DFT results

According to r²SCAN+SOC, neutral Ne in an interstitial position in K2HSBr [No. 11] (40 atoms per supercell, pure elements as reference) (remark: doubtful: it includes the strain energy of another functional's geometry) has a defect formation enthalpy ΔH_f of 0.35 eV.

At the LDA level, a (0001) slab of intermetallic MnPt2Al4 [No. 166] (13.5 Å slab) shows a calculated electronic band gap of 0.00 eV.

At the r²SCAN+D3(BJ) level, a neutral Se-on-Pt antisite (site 2 of 2) in tin platinum selenide SnPt4Se10 [No. 164] (45 atoms per supercell, pure elements as reference) shows a defect formation enthalpy ΔH_f of 1.96 eV.

According to HSE06, a neutral native Y interstitial in YCaSeS [No. 160] (28 atoms per supercell, pure elements as reference) (remark: doubtful: it includes the strain energy of another functional's geometry) has a defect formation enthalpy ΔH_f of 5.56 eV.